First-principles data

At the DFT-PBE level, the rhombohedral ordered In0.8Al0.2P0.6Sb0.4 (010) surface (R3m) (8.6 Å thick film) shows an IP of 4.87 eV.